First-principles data

rSCAN gives TaSi2C3 (Cm) a density of states N(E) averaged over approximately EF ± 0.4 eV of 0.240 states/eV per atom.

GFN1-xTB (tight binding) gives TaW6 (C2/m) (-1.2% biaxial strain in the (001) plane) a total energy per atom referenced to zero strain of 7.635 meV per atom and a mean in-plane stress σ∥ (positive = tensile) of -6.424 GPa.

GFN1-xTB (tight binding) predicts that Si₇C (P4̄3m) (+1.8% shear strain between [110] and [001]) has a computed bandgap of 0.00 eV.

DFT-PBE gives GeSiN₂O (Cm) (-1.5% biaxial strain in the (001) plane, other dimensions held) (remark: without LO-TO splitting) a highest optical phonon frequency at Γ of 962 cm^-1.